Crystal, Space group, Method, Mean atomic volume [Å^3/atom]
barium hafnium selenide (BaHfSe3), Pnma, r2SCAN, 29